Calculated properties

reaction Co(acac)3* → Co(CH3C(O)CHC(CH2)O)(acac)2* + H* on Co/Si-terminated CoSi(100) precovered with 5.1 Cl per nm², 1.56 nm² cell, acac: acetylacetonate / RPBE//rev-vdW-DF2 (remark: the reactant is unbound in this method, so this means little) / activation barrier from the adsorbed reactant: 5.11 eV
β-Ga2O3 (C2/m, No. 12), manganese incorporated on the gallium sublattice, octahedral Ga site, charge state +1, 3 unpaired electrons, no free-carrier scattering, 1×10²⁰ cm⁻³, 300 K, RTA / PBEsol (partly with r2SCAN force constants) + T-matrix and Boltzmann transport (remark: the same calculation in r2SCAN missed its lab check on dopants that give free carriers; the defect's scattering is probably a little low; leaves out scattering by the defect's spin or reorientation) / phonon frequency (below which 50% of the heat is carried): 2.2 THz / phonon mean free path (below which 50% of the heat is carried): 78 nm
interstitial H near the interface of HfO2 on GaN(0001), 1.0 Å into the amorphous HfO2 from interface 1, the Ga face, (0001), of GaN against HfO2, bonded to 1 O at charge +1, bonded to 2 Hf at charge -1 / TASK (remark: one site in one model; shallow levels aren't counted) / stable charge with the Fermi level at the VBM of GaN: 1 e / stable charge with the Fermi level at the CBM of GaN: -1 e
amorphous Ga-Zn-O with Ga:Zn = 5:1, Ga atom (bonded to 4 O at 1.80 to 1.89 Å) (the 3rd highest in coupling of 3 such), defect-free quenched configuration #5 / HSE06 on r2SCAN geometries (remark: such values missed their lab check; a learned potential made the glass) / quadrupole coupling C_Q of ⁷¹Ga: -32.5 MHz